Relaxed structures from a DFT study of the hcp Ru(0001) / 4 atomic planes of bcc Nb(110) / hcp Ru(0001) junction

They can include metastable forms and reference structures, such as a clean host or a free molecule. Learned potentials proposed many of the starting structures, and made any amorphous part.

The stack (Nb36Ru110), relaxed in r2SCAN under constraints:
146
Lattice="4.6798 0 0 -2.3399 14.8705 0 0 0 42" pbc="T T F"
Ru 3.12 0 6.5
Ru 0.78 1.352 6.5
Ru 3.12 2.704 6.5
Ru 0.78 4.056 6.5
Ru 3.12 5.407 6.5
Ru 0.78 6.759 6.5
Ru 3.12 8.111 6.5
Ru 0.78 9.463 6.5
Ru -1.56 10.815 6.5
Ru 0.78 12.167 6.5
Ru -1.56 13.519 6.5
Ru 0 0 8.632
Ru 2.34 1.352 8.632
Ru 0 2.704 8.632
Ru 2.34 4.056 8.632
Ru 0 5.407 8.632
Ru 2.34 6.759 8.632
Ru 0 8.111 8.632
Ru 2.34 9.463 8.632
Ru 0 10.815 8.632
Ru 2.34 12.167 8.632
Ru 0 13.519 8.632
Ru 0.773 1.342 10.78
Ru 3.116 2.692 10.769
Ru 0.783 4.048 10.758
Ru 3.13 5.406 10.752
Ru 0.795 6.759 10.75
Ru 3.133 8.111 10.751
Ru 0.786 9.467 10.755
Ru -1.56 10.824 10.762
Ru 0.775 12.177 10.775
Ru -1.567 13.524 10.785
Ru 0.772 14.868 10.788
Ru 0.026 5.419 12.847
Ru 2.359 9.451 12.849
Ru 2.314 1.349 12.94
Ru -0.011 2.703 12.899
Ru 2.351 4.063 12.859
Ru 2.374 6.763 12.857
Ru 0.031 8.101 12.852
Ru -0.001 10.81 12.877
Ru 2.32 12.168 12.92
Ru 4.649 -0.001 12.961
Ru -0.03 13.519 12.954
Ru 3.071 2.751 15.012
Ru 0.782 4.097 14.961
Ru 3.172 5.435 14.987
Ru 0.854 6.764 15.032
Ru 3.188 8.093 15.014
Ru 0.809 9.425 14.964
Ru -1.586 10.769 14.981
Ru 0.719 12.12 15.042
Ru 3.046 0.009 15.106
Ru 0.712 1.391 15.072
Ru -1.632 13.49 15.092
Nb 2.515 1.685 17.343
Nb 0.007 3.332 17.312
Nb 2.185 5.004 17.305
Nb -0.227 6.681 17.326
Nb 2.134 8.356 17.315
Nb -0.089 10.03 17.301
Nb 2.43 11.691 17.329
Nb 0.224 13.318 17.349
Nb 0.256 0.066 17.352
Nb 2.494 0.075 19.682
Nb 0.103 1.729 19.681
Nb 2.341 3.381 19.677
Nb -0.102 5.033 19.681
Nb 2.178 6.687 19.687
Nb -0.15 8.341 19.686
Nb 2.268 9.994 19.679
Nb 0.038 11.643 19.681
Nb 2.468 13.294 19.684
Nb 0.155 0.08 21.984
Nb 2.451 1.733 21.982
Nb 0.012 3.384 21.985
Nb 2.246 5.035 21.982
Nb -0.159 6.688 21.976
Nb 2.187 8.342 21.978
Nb -0.081 9.994 21.985
Nb 2.366 11.646 21.988
Nb 0.121 13.298 21.986
Nb 2.596 0.08 24.314
Nb 0.194 1.699 24.319
Nb 2.379 3.339 24.347
Nb 2.125 6.68 24.341
Nb -0.21 8.353 24.343
Nb 0.054 11.693 24.346
Nb 2.543 13.331 24.32
Nb -0.128 5.006 24.362
Nb 2.224 10.027 24.364
Ru 0.726 0.073 26.561
Ru 3.07 1.457 26.588
Ru 0.745 2.82 26.642
Ru 3.211 6.84 26.637
Ru 0.87 8.171 26.64
Ru -1.596 12.193 26.639
Ru 0.729 13.558 26.585
Ru 3.13 4.168 26.698
Ru 0.842 5.51 26.687
Ru 3.18 9.502 26.691
Ru 0.787 10.845 26.696
Ru 2.328 0.071 28.707
Ru -0.008 1.421 28.721
Ru 2.331 13.592 28.72
Ru 2.344 2.774 28.759
Ru 0.026 4.134 28.8
Ru 2.383 5.491 28.817
Ru 0.053 6.838 28.808
Ru 2.392 8.175 28.809
Ru 0.042 9.523 28.818
Ru 2.364 10.881 28.798
Ru 0.004 12.239 28.757
Ru 0.791 0.072 30.879
Ru 3.132 1.416 30.885
Ru 0.794 2.765 30.895
Ru 3.14 4.12 30.906
Ru 0.808 5.478 30.912
Ru 3.154 6.832 30.915
Ru 0.814 8.182 30.915
Ru 3.148 9.537 30.912
Ru 0.801 10.895 30.906
Ru -1.545 12.25 30.894
Ru 0.792 13.598 30.884
Ru 2.359 0.072 33.035
Ru 0.019 1.424 33.035
Ru 2.359 2.776 33.035
Ru 0.019 4.128 33.035
Ru 2.359 5.48 33.035
Ru 0.019 6.832 33.035
Ru 2.359 8.183 33.035
Ru 0.019 9.535 33.035
Ru 2.359 10.887 33.035
Ru 0.019 12.239 33.035
Ru 2.359 13.591 33.035
Ru 0.799 0.072 35.166
Ru 3.139 1.424 35.166
Ru 0.799 2.776 35.166
Ru 3.139 4.128 35.166
Ru 0.799 5.48 35.166
Ru 3.139 6.832 35.166
Ru 0.799 8.183 35.166
Ru 3.139 9.535 35.166
Ru 0.799 10.887 35.166
Ru -1.54 12.239 35.166
Ru 0.799 13.591 35.166

The stack (Nb36Ru109), relaxed in r2SCAN under constraints:
145
Lattice="4.6798 0 0 -2.3399 14.8705 0 0 0 42" pbc="T T F"
Ru 3.12 0 6.5
Ru 0.78 1.352 6.5
Ru 3.12 2.704 6.5
Ru 0.78 4.056 6.5
Ru 3.12 5.407 6.5
Ru 0.78 6.759 6.5
Ru 3.12 8.111 6.5
Ru 0.78 9.463 6.5
Ru -1.56 10.815 6.5
Ru 0.78 12.167 6.5
Ru -1.56 13.519 6.5
Ru 0 0 8.632
Ru 2.34 1.352 8.632
Ru 0 2.704 8.632
Ru 2.34 4.056 8.632
Ru 0 5.407 8.632
Ru 2.34 6.759 8.632
Ru 0 8.111 8.632
Ru 2.34 9.463 8.632
Ru 0 10.815 8.632
Ru 2.34 12.167 8.632
Ru 0 13.519 8.632
Ru 0.775 1.334 10.745
Ru 3.112 2.69 10.722
Ru 0.761 4.055 10.709
Ru 3.112 5.42 10.721
Ru 0.776 6.776 10.745
Ru 3.123 8.123 10.773
Ru 0.787 9.468 10.79
Ru -1.552 10.818 10.797
Ru 0.788 12.162 10.797
Ru -1.554 13.512 10.79
Ru 0.783 14.858 10.773
Ru 0.019 2.742 12.79
Ru 2.273 4.055 12.751
Ru 0.017 5.367 12.791
Ru 0.001 0.027 12.917
Ru 2.319 1.356 12.873
Ru 2.319 6.752 12.873
Ru 0 8.082 12.916
Ru 2.342 9.448 12.96
Ru 0.012 10.801 12.98
Ru 2.352 12.179 12.979
Ru 0.002 13.532 12.96
Ru 3.128 2.858 14.848
Ru 3.123 5.255 14.85
Ru 3.13 0.12 15.05
Ru 0.803 1.65 15.019
Ru 0.801 6.463 15.019
Ru 3.129 7.993 15.049
Ru 0.796 9.319 15.118
Ru -1.548 10.776 15.115
Ru 0.792 12.206 15.115
Ru -1.545 13.661 15.118
Nb 0.741 4.055 16.795
Nb 3.075 2.224 17.198
Nb 3.084 5.887 17.199
Nb 0.721 0.593 17.273
Nb 0.73 7.518 17.276
Nb 3.052 9.129 17.326
Nb 0.7 10.705 17.335
Nb -1.642 12.276 17.335
Nb 0.706 13.852 17.326
Nb 0.729 2.447 19.432
Nb 3.092 4.054 19.388
Nb 0.746 5.66 19.431
Nb 3.027 0.759 19.577
Nb 3.049 7.351 19.578
Nb 0.67 9.011 19.644
Nb -1.685 13.972 19.643
Nb 2.985 10.663 19.673
Nb 0.64 12.32 19.673
Nb 3.127 2.432 21.804
Nb 0.838 4.053 21.791
Nb 3.157 5.675 21.802
Nb 0.692 0.795 21.876
Nb 0.736 7.314 21.874
Nb 2.989 8.979 21.929
Nb 0.59 10.652 21.944
Nb -1.763 12.327 21.943
Nb 0.615 14 21.927
Nb 3.061 0.831 24.233
Nb 0.877 2.458 24.184
Nb 3.285 4.059 24.159
Nb 0.921 5.661 24.18
Nb 3.135 7.275 24.219
Nb 0.619 8.941 24.267
Nb 2.842 10.632 24.266
Nb 0.483 12.333 24.26
Nb -1.782 14.028 24.267
Ru 1.386 4.102 26.432
Ru 3.728 5.49 26.448
Ru 1.408 1.358 26.525
Ru 3.732 2.721 26.464
Ru 1.398 6.862 26.501
Ru 1.541 12.214 26.545
Ru 3.795 0.01 26.588
Ru -0.907 8.214 26.569
Ru 1.49 9.559 26.6
Ru -0.806 10.888 26.558
Ru -0.83 13.539 26.586
Ru 3.007 1.409 28.642
Ru 0.653 2.761 28.601
Ru 2.988 4.11 28.582
Ru 0.65 5.46 28.591
Ru 3 6.811 28.625
Ru 0.689 0.05 28.69
Ru 0.68 8.168 28.674
Ru 3.042 9.527 28.712
Ru 0.714 10.879 28.714
Ru -1.624 12.218 28.71
Ru 0.707 13.565 28.715
Ru 3.803 0.067 30.796
Ru 1.457 1.421 30.781
Ru 3.794 2.769 30.768
Ru 1.453 4.112 30.76
Ru 3.793 5.456 30.764
Ru 1.455 6.802 30.776
Ru -0.88 8.154 30.791
Ru 1.467 9.511 30.803
Ru -0.866 10.869 30.808
Ru 1.476 12.223 30.808
Ru -0.87 13.579 30.805
Ru 0.681 0.056 32.922
Ru 3.021 1.408 32.922
Ru 0.681 2.759 32.922
Ru 3.021 4.111 32.922
Ru 0.681 5.463 32.922
Ru 3.021 6.815 32.922
Ru 0.681 8.167 32.922
Ru 3.021 9.519 32.922
Ru 0.681 10.871 32.922
Ru -1.659 12.222 32.922
Ru 0.681 13.574 32.922
Ru 3.801 0.056 35.053
Ru 1.461 1.408 35.053
Ru 3.801 2.759 35.053
Ru 1.461 4.111 35.053
Ru 3.801 5.463 35.053
Ru 1.461 6.815 35.053
Ru -0.879 8.167 35.053
Ru 1.461 9.519 35.053
Ru -0.879 10.871 35.053
Ru 1.461 12.222 35.053
Ru -0.879 13.574 35.053

The stack (Nb36Ru109), relaxed in r2SCAN under constraints:
145
Lattice="4.6798 0 0 -2.3399 14.8705 0 0 0 42" pbc="T T F"
Ru 3.12 0 6.5
Ru 0.78 1.352 6.5
Ru 3.12 2.704 6.5
Ru 0.78 4.056 6.5
Ru 3.12 5.407 6.5
Ru 0.78 6.759 6.5
Ru 3.12 8.111 6.5
Ru 0.78 9.463 6.5
Ru -1.56 10.815 6.5
Ru 0.78 12.167 6.5
Ru -1.56 13.519 6.5
Ru 0 0 8.632
Ru 2.34 1.352 8.632
Ru 0 2.704 8.632
Ru 2.34 4.056 8.632
Ru 0 5.407 8.632
Ru 2.34 6.759 8.632
Ru 0 8.111 8.632
Ru 2.34 9.463 8.632
Ru 0 10.815 8.632
Ru 2.34 12.167 8.632
Ru 0 13.519 8.632
Ru 3.131 5.405 10.745
Ru 0.795 6.76 10.744
Ru 3.13 8.115 10.747
Ru 0.773 1.339 10.781
Ru 3.117 2.689 10.765
Ru 0.784 4.046 10.752
Ru 0.784 9.473 10.755
Ru -1.562 10.828 10.769
Ru 0.773 12.177 10.783
Ru -1.568 13.522 10.793
Ru 0.772 14.865 10.792
Ru 2.356 4.063 12.846
Ru 0.03 5.417 12.835
Ru 2.375 6.759 12.842
Ru 0.028 8.102 12.837
Ru 2.316 1.347 12.939
Ru -0.007 2.703 12.89
Ru 2.352 9.456 12.855
Ru -0.01 10.815 12.901
Ru 2.314 12.168 12.945
Ru -0.033 13.518 12.97
Ru 2.308 14.867 12.967
Ru 0.795 4.1 14.949
Ru 3.078 2.754 14.999
Ru 3.186 5.433 14.982
Ru 0.862 6.757 15.011
Ru 3.179 8.081 14.978
Ru 0.787 9.418 14.959
Ru -1.606 10.764 15.014
Ru 3.044 0.019 15.114
Ru 0.713 1.398 15.067
Ru 0.713 12.123 15.079
Ru -1.636 13.5 15.118
Nb 2.507 1.742 17.341
Nb -0.007 3.397 17.289
Nb 2.188 5.087 17.281
Nb -0.197 6.789 17.293
Nb 2.196 8.487 17.288
Nb 0.006 10.165 17.312
Nb 0.269 0.135 17.374
Nb 2.514 11.802 17.364
Nb 0.266 13.402 17.393
Nb 2.339 3.443 19.623
Nb -0.07 5.115 19.607
Nb 2.242 6.791 19.609
Nb -0.073 8.463 19.626
Nb 0.088 1.778 19.681
Nb 2.337 10.13 19.674
Nb 0.093 11.767 19.747
Nb 2.497 0.139 19.751
Nb 2.499 13.389 19.761
Nb 0.007 3.476 21.909
Nb 2.318 5.129 21.879
Nb -0.032 6.785 21.878
Nb 2.316 8.437 21.908
Nb 2.387 1.815 21.976
Nb 0.004 10.093 21.974
Nb 0.079 0.123 22.123
Nb 2.386 11.78 22.118
Nb 0.075 13.388 22.164
Nb 2.385 3.594 24.225
Nb 0.031 5.169 24.217
Nb 2.365 6.741 24.217
Nb 0.03 8.316 24.226
Nb 0.062 1.982 24.277
Nb 2.382 9.927 24.278
Nb 2.413 0.351 24.353
Nb 0.055 11.559 24.353
Nb 2.404 13.39 24.756
Ru 0.124 3.783 26.435
Ru 2.46 5.24 26.437
Ru 0.119 6.67 26.437
Ru 2.461 8.125 26.434
Ru 0.129 0.928 26.534
Ru 2.457 2.457 26.503
Ru 0.116 9.454 26.503
Ru 2.47 10.982 26.534
Ru 0.117 12.191 26.704
Ru 0.112 14.589 26.702
Ru 4.008 2.546 28.636
Ru 1.67 3.911 28.592
Ru -0.66 5.264 28.573
Ru 1.679 6.643 28.573
Ru -0.67 7.995 28.592
Ru 1.668 9.362 28.636
Ru 1.647 1.216 28.68
Ru -0.693 10.69 28.68
Ru 1.686 12.075 28.763
Ru -0.74 13.389 28.8
Ru 1.685 14.702 28.762
Ru 0.103 1.239 30.808
Ru 2.451 2.587 30.78
Ru 0.114 3.932 30.764
Ru 2.455 5.282 30.756
Ru 0.116 6.625 30.756
Ru 2.454 7.975 30.763
Ru 0.111 9.321 30.78
Ru 2.443 10.668 30.808
Ru 0.099 12.024 30.831
Ru 2.428 13.389 30.844
Ru 0.1 14.754 30.831
Ru 1.668 1.223 32.922
Ru 4.008 2.575 32.922
Ru 1.668 3.927 32.922
Ru -0.672 5.279 32.922
Ru 1.668 6.63 32.922
Ru -0.672 7.982 32.922
Ru 1.668 9.334 32.922
Ru -0.672 10.686 32.922
Ru 1.668 12.038 32.922
Ru -0.672 13.39 32.922
Ru 1.668 14.742 32.922
Ru 0.108 1.223 35.053
Ru 2.448 2.575 35.053
Ru 0.108 3.927 35.053
Ru 2.448 5.279 35.053
Ru 0.108 6.63 35.053
Ru 2.448 7.982 35.053
Ru 0.108 9.334 35.053
Ru 2.448 10.686 35.053
Ru 0.108 12.038 35.053
Ru 2.448 13.39 35.053
Ru 0.108 14.742 35.053

One of the parted halves (Nb36Ru55), relaxed in r2SCAN with the first 22 atoms held:
91
Lattice="4.6798 0 0 -2.3399 14.8705 0 0 0 42" pbc="T T F"
Ru 3.12 0 6.5
Ru 0.78 1.352 6.5
Ru 3.12 2.704 6.5
Ru 0.78 4.056 6.5
Ru 3.12 5.407 6.5
Ru 0.78 6.759 6.5
Ru 3.12 8.111 6.5
Ru 0.78 9.463 6.5
Ru -1.56 10.815 6.5
Ru 0.78 12.167 6.5
Ru -1.56 13.519 6.5
Ru 0 0 8.632
Ru 2.34 1.352 8.632
Ru 0 2.704 8.632
Ru 2.34 4.056 8.632
Ru 0 5.407 8.632
Ru 2.34 6.759 8.632
Ru 0 8.111 8.632
Ru 2.34 9.463 8.632
Ru 0 10.815 8.632
Ru 2.34 12.167 8.632
Ru 0 13.519 8.632
Ru 3.134 5.407 10.749
Ru 0.795 6.759 10.748
Ru 0.775 1.339 10.774
Ru 3.12 2.693 10.76
Ru 0.787 4.051 10.753
Ru 3.129 8.113 10.751
Ru 0.783 9.472 10.757
Ru -1.563 10.827 10.77
Ru 0.774 12.175 10.782
Ru -1.567 13.519 10.79
Ru 0.773 14.863 10.786
Ru 2.361 4.066 12.845
Ru 0.032 5.416 12.848
Ru 0.025 8.098 12.843
Ru 2.321 1.349 12.92
Ru 0.002 2.707 12.874
Ru 2.373 6.753 12.851
Ru 2.348 9.455 12.863
Ru -0.014 10.814 12.907
Ru 2.314 12.167 12.948
Ru -0.03 13.517 12.966
Ru 2.312 14.868 12.956
Ru 0.723 1.402 15.041
Ru 3.1 2.751 14.974
Ru 0.815 4.095 14.961
Ru 3.191 5.421 15.015
Ru 0.856 6.749 15.024
Ru 3.169 8.075 14.974
Ru 0.776 9.416 14.962
Ru -1.611 10.762 15.023
Ru 3.051 0.032 15.094
Ru 0.713 12.126 15.081
Ru -1.632 13.512 15.111
Nb 0.257 0.222 17.35
Nb 2.452 1.845 17.327
Nb -0.083 3.516 17.297
Nb 2.137 5.198 17.315
Nb -0.216 6.877 17.321
Nb 2.212 8.558 17.3
Nb 0.054 10.232 17.316
Nb 2.563 11.869 17.346
Nb 0.297 13.48 17.352
Nb 2.514 0.252 19.688
Nb 0.069 1.903 19.673
Nb 2.288 3.556 19.664
Nb -0.14 5.214 19.671
Nb 2.184 6.87 19.673
Nb -0.09 8.525 19.669
Nb 2.362 10.178 19.671
Nb 0.142 11.828 19.685
Nb 2.542 13.475 19.693
Nb 0.121 0.262 22.02
Nb 2.39 1.916 22.008
Nb -0.037 3.566 22.002
Nb 2.235 5.216 22.001
Nb -0.119 6.869 22.003
Nb 2.268 8.52 22.006
Nb 0.013 10.168 22.011
Nb 2.437 11.82 22.02
Nb 0.141 13.476 22.026
Nb 2.296 3.559 24.243
Nb -0.12 5.21 24.238
Nb 2.203 6.866 24.237
Nb -0.083 8.522 24.243
Nb 2.477 0.264 24.258
Nb 0.053 1.912 24.251
Nb 2.351 10.176 24.251
Nb 0.108 11.829 24.258
Nb 2.499 13.482 24.259

One of the parted halves (Ru55), relaxed in r2SCAN with the first 22 atoms held:
55
Lattice="4.6798 0 0 -2.3399 14.8705 0 0 0 42" pbc="T T F"
Ru 2.359 0.072 33.035
Ru 0.019 1.424 33.035
Ru 2.359 2.776 33.035
Ru 0.019 4.128 33.035
Ru 2.359 5.48 33.035
Ru 0.019 6.832 33.035
Ru 2.359 8.183 33.035
Ru 0.019 9.535 33.035
Ru 2.359 10.887 33.035
Ru 0.019 12.239 33.035
Ru 2.359 13.591 33.035
Ru 0.799 0.072 35.166
Ru 3.139 1.424 35.166
Ru 0.799 2.776 35.166
Ru 3.139 4.128 35.166
Ru 0.799 5.48 35.166
Ru 3.139 6.832 35.166
Ru 0.799 8.183 35.166
Ru 3.139 9.535 35.166
Ru 0.799 10.887 35.166
Ru -1.54 12.239 35.166
Ru 0.799 13.591 35.166
Ru 0.8 0.072 26.699
Ru 3.14 1.424 26.698
Ru 0.799 2.775 26.699
Ru 3.141 4.129 26.698
Ru 0.799 5.479 26.699
Ru 3.141 6.831 26.698
Ru 0.8 8.183 26.699
Ru 3.141 9.535 26.699
Ru 0.799 10.888 26.699
Ru -1.54 12.238 26.699
Ru 0.801 13.591 26.698
Ru 2.361 0.072 28.75
Ru 0.02 1.424 28.749
Ru 2.36 2.776 28.75
Ru 0.02 4.128 28.75
Ru 2.36 5.48 28.75
Ru 0.021 6.832 28.749
Ru 0.02 9.535 28.75
Ru 0.02 12.239 28.75
Ru 2.36 13.591 28.75
Ru 2.36 8.184 28.75
Ru 2.36 10.887 28.75
Ru 0.803 0.07 30.9
Ru 3.142 1.422 30.9
Ru 0.802 2.774 30.901
Ru 3.142 4.125 30.9
Ru 0.802 5.477 30.9
Ru 3.142 6.829 30.9
Ru 0.803 8.181 30.901
Ru 3.142 9.533 30.9
Ru 0.802 10.885 30.9
Ru -1.538 12.237 30.9
Ru 0.803 13.589 30.9
